First-principles data

At the CCSD(T)//ωB97X-D3(BJ) level, the vapor-phase ligand metathesis of TaH3Cl2 with SiH4 giving TaH4Cl and SiH3Cl (remark: not checked against measurements; the saddle lies below the separated products; its basis overbinds saddles with such heavy atoms, so the barrier is probably too low) shows an activation enthalpy at 298 K relative to the separated reactants on the singlet surface of 79.7 kJ mol⁻¹.